DFT results

Within r2SCAN ΔSCF on r2SCAN+rVV10 geometries, a surface Ru atom (bonded to O and 9 Ru, and to C of the adsorbate; 1.1 Å below the adsorbate-free surface's top heavy atom) beside the adsorbed product of the step RuCp2 → C10H9Ru* + H* (RuCp2 dissociates at a C-H bond of a ring) on O-precovered Ru(0001) (0.25 ML, hcp sites, 2×2) (coverage 0.99 per nm²) (remark: its lab check passed, but had no case like this; the product may have lower forms) is found to have a Ru 3d5/2 BE (vs. E_F, one-point calibration to experiment) of 280.16 eV, a Ru 3d5/2 relative binding energy (substrate line set to zero) of 0.17 eV, an initial-state contribution to the substrate-referenced ruthenium 3d5/2 binding-energy shift of 0.22 eV and a relaxation contribution to the Ru 3d5/2 chemical shift with respect to the substrate peak of -0.05 eV. Within r2SCAN ΔSCF on r2SCAN+rVV10 geometries, a surface Ru atom (bonded to 6 Al and 4 Ru, and to Cl and Mo of the adsorbate; 0.2 Å above the adsorbate-free surface's top heavy atom) beside reacted MoOCl4 (split into Cl3MoO (on Al and Ru) and Cl (on Al and Ru)) on clean (110)-oriented RuAl surface (coverage 1.00 per nm²) (remark: its lab check passed, but had no case like this; its calibration, in a metal, may not carry over; other products may be lower) is found to have a Ru 3d5/2 BE (vs. E_F, one-point calibration to experiment) of 278.89 eV. A Ru atom (bonded to 4 O) of intact adsorbed RuO4 on Ir(111), with a quarter layer of O in fcc hollows (2×2) (coverage 0.98 per nm²) was studied in RPBE ΔSCF on r2SCAN+rVV10 geometries (remark: its lab check passed, but had no case like this; its calibration, in a metal, may not carry over; a bond of the surface opens; less sure for a transition metal in a compound), where its Ru 3d5/2 BE (vs. E_F, one-point calibration to experiment) equals 282.26 eV. A Ru atom (in a molecule with no bond to the surface; bonded to 10 C) of intact adsorbed (2,4-dimethylpentadienyl)(ethylcyclopentadienyl)ruthenium on SiO₂ (amorphous, 4.1 surface OH per nm²) (coverage 0.69 per nm²) was studied in HSE06 ΔSCF on r2SCAN+rVV10 geometries (remark: its lab check passed, but had no case like this; one small patch, and a learned potential made the glass; the surface is metastable, as it has a lower form; its calibration, in a metal, may not carry over; less sure for a transition metal in a compound), where its ruthenium 3d5/2 ionisation energy referred to the adsorbate-free surface's vacuum level after calibration against a single measured line equals 285.88 eV. A Ru atom (in C5H5Ru; bonded to 5 C, and to 3 Si of the surface) of the adsorbed product of the step Si-H* + RuCp2 → Si-Ru(C5H5)* + CpH on hydrogen-passivated Si(100)-2×1 surface with a single H on every dimer atom (coverage 0.85 per nm²) was studied in PBEsol ΔSCF on r2SCAN+rVV10 geometries (remark: its lab check passed, but had no case like this; its calibration, in a metal, may not carry over; the product may have lower forms; less sure, as electrons probably drifted into a level that the hole pulls down; less sure for a transition metal in a compound), where its ruthenium 3d5/2 ionisation energy referred to the adsorbate-free surface's vacuum level after calibration against a single measured line equals 284.64 eV. Within r2SCAN ΔSCF on r2SCAN+rVV10 geometries, a surface Ru atom (bonded to 5 O; 1.4 Å below the surface's top heavy atom; one of 6 alike) of clean (110)-oriented RuO₂ surface (remark: its calibration, in a metal, may not carry over) is found to have a Ru 3d5/2 BE (vs. E_F, one-point calibration to experiment) of 280.58 eV.